Computed values

crystal  space group  system  functional  remark  result  expt.
AgCu3O2  Cmce  -  DFT (PBEsol)  -  volume 13.8 Å³ per atom  -
SrCa4S5  R-3m  -  PET-OMAD-S (machine-learned potential)  -  energy of formation -2.21 eV per atom  -
rhombohedral moly disulfide  -  +1% equibiaxial strain in (0001), other strain components zero  r2SCAN meta-GGA  doubtful  mean electron mass 0.65 electron masses  MoS2 (P63/mmc): electron mass 0.85 m_e (approximate, electron-doped surface layer, density of order 1e13 cm-2, ARPES)
InGaS2  P6_3mc  keeping the InGaSe2 lattice  PBE+D3(BJ)  -  bulk modulus 11 GPa  -